Calculated properties

| crystal | symmetry | case | theory | remark | result |
|---|---|---|---|---|---|
| ZnMoO4 | P2/c | (110) surface, 3.6 Å film | DFT-HSE06 | - | surface energy 0.43 J/m2 |
| NiCu3Al3 | R3m | - | HSEsol | - | calculated band gap 0.00 eV |
| NaCd2InS4 | I-42m | (100) surface, 9.0 Å film | HISS | - | calculated band gap 2.81 eV |
| HgZnS2 | Pna21 | (010) surface, 7.9 Å film | DFT-HSE06 | - | mean distance to the nearest neighbour 2.340 Å; distance between the film's outermost nuclei 6.510 Å; shortest distance between two atoms 2.258 Å |
| Ge3As2P | C2/m | sheet, 2 layers | DFT (LDA) | - | calculated smallest direct gap 1.012 eV |
| Nb8Ni | I4/mmm | (110)-oriented surface, 6.8 Å thin film | DFT-HSE06 | - | calculated band gap 0.00 eV |
| MgZr3 | Pmmn | neutral Mg on the Zr site (MgZr) (site 2 of 2), 32-atom host supercell | HISS | - | density of states within about 0.4 eV of the Fermi level 0.742 states/eV per atom |
| BaSr2TaN3 | Amm2 | - | SCAN0 | doubtful: it includes the strain energy of another functional's geometry | energy of mixing from Sr3TaN3 and Ba3TaN3 in the Cmcm structure 24.64 meV/atom |
| MnAgIn2Se4 | I-42m | Sb on the Se site (SbSe), on 1 of 16 sublattice sites | DFT-PBEsol | - | density of states within about 0.4 eV of the Fermi level 0.297 states/eV per atom; spin polarisation near the Fermi level -50.15 %; net spin moment of the cell 17.82 μB; largest spin moment on one atom 4.001 μB |
| Ta4Rh5In | P4/mmm | (101)-oriented surface, 8.5 Å thin film | MS0 | - | work function 4.13 eV |
| MgSc2MnO6 | R-3 | Cu on the Mg site (CuMg), on 1 of 4 sublattice sites | PBEsol+SOC | - | net spin moment of the cell 12.99 μB; largest spin moment on one atom 2.695 μB; largest orbital moment on one atom, in size 0.072 μB |
| Rb2PdF2Cl2 | Pmm2 | neutral Cl interstitial (Cl_i), 28-atom host supercell | r2SCAN+D3(BJ) | - | net spin moment of the cell 1 μB; largest spin moment on one atom 0.367 μB |
| Y3RhIn2Al3 | P31m | Si on the Al site (SiAl), on 1 of 9 sublattice sites | DFT-PBEsol | - | density of states within about 0.4 eV of the Fermi level 0.398 states/eV per atom |
| TaV4Mo5 | P4/mmm | (110) surface, 8.7 Å film | DFT-PBEsol | doubtful | density of states within about 0.2 eV of the Fermi level 0.871 states/eV per atom |
| rhombohedral KNbO3 | R3m | - | DFT-PBEsol | - | calculated widest gap near the Fermi level 2.176 eV; calculated gap between filled and empty levels 2.176 eV |
| LaTaO4 | Cmc21 | Ir substituting for Ta, 1 in 4 | DFT-HSE06 | doubtful: two programs disagree under PBEsol | largest spin moment on one atom 0.944 μB |